BaSr5Si2O10 (space group Fmm2), -3.6% biaxial strain in the (001) plane, other dimensions held by HSE06 hybrid DFT → calculated band gap 5.40 eV
RbMoSO6 (space group P312, no. 149) by DFT (PBEsol) (remark: doubtful) → G_VRH 26.64 GPa, modulus of elasticity (Hill average) 70.58 GPa, elastic modulus C11 200.3 GPa, elastic modulus C12 124.7 GPa, elastic modulus C13 17.31 GPa, elastic modulus C33 56.33 GPa
WCu3 (space group Pm-3m, no. 221), in the WRu3 lattice by DFT (PBEsol) → lowest q = 0 optical phonon frequency ν_opt (minus sign if imaginary) 81.53 1/cm
RbLiWO4 (space group I-4, no. 82), uniaxial [001] strain of -3.6% by DFT (PBEsol) (remark: without LO-TO splitting) → highest optical phonon frequency at Γ 944 1/cm
ordered BeSe0.4Te0.6 (space group I-4m2, no. 119) by r2SCAN meta-GGA (remark: without LO-TO splitting) → highest optical phonon frequency at Γ 561 1/cm
SnAs3 (space group Pmm2, no. 25) by HSEsol (remark: without LO-TO splitting) → highest optical phonon frequency at Γ 232 1/cm
CdGeAsSb (space group Cc, no. 9), (100)-plane biaxial strain: +2% by DFT-LDA → lowest q = 0 optical phonon frequency ν_opt (minus sign if imaginary) 41.81 1/cm
MoPAs (space group Cmc21, no. 36), (001)-plane biaxial strain: -1.5% by MACE-MPA-0 (machine-learned potential) → lowest q = 0 optical phonon frequency ν_opt (minus sign if imaginary) 131.6 1/cm
MnVFe10 (space group C2/m, no. 12) by r2SCAN meta-GGA (remark: doubtful) → calculated band gap 0.00 eV
Ru4Al3Sn (space group Im-3m) by r2SCAN meta-GGA → compression modulus 220 GPa
baddeleyite titania, (001)-plane biaxial strain: -1.5% by DFT (PBEsol) → lattice parameter a 4.708 angstrom, b 4.788 angstrom, lattice constant c 5.051 angstrom, D_calc 4.720 g/cm3, mean nearest-neighbour distance 1.891 angstrom, shortest O nearest-neighbour distance 1.846 angstrom [experiment: unstrained TiO2 (akaogiite, P21/c): density 4.72 g/cm³]
ordered Cd0.6Zn0.4Se0.2Te0.8 (space group I-4m2, no. 119) by PET-OMat-S+D3(BJ) (machine-learned potential) → lowest q = 0 optical phonon frequency ν_opt (minus sign if imaginary) 26.80 1/cm
BaCdO2 (space group P3121, no. 152) by CAM-B3LYP → elastic modulus C44 21.36 GPa, largest normal-mode wavenumber at the simulation cell's Brillouin-zone center 565.4 1/cm, Poisson's ratio (Hill) 0.368, polycrystalline longitudinal elastic wave velocity v_l 4.271 km/s, transverse wave speed c_T in a polycrystalline solid 1.950 km/s, Debye temperature from elastic constants 242.0 K
TiPt2Ag (space group I4/mmm, no. 139) by DFT (PBEsol) → cell volume per atom 15.1 Å3/atom
VNbCN (space group R-3m, no. 166) by DFT (PBEsol) → D_calc 7.229 g/cm3, mean nearest-neighbour distance 2.100 angstrom, lattice parameter a 3.022 angstrom, lattice constant c 29.60 angstrom, avg. NN distance at the Nb site (6 neighbors) 2.193 angstrom
ordered Cd0.5Hg0.5Se0.5Te0.5 (space group P3m1, no. 156) by r2SCAN meta-GGA → lowest q = 0 optical phonon frequency ν_opt (minus sign if imaginary) 18.74 1/cm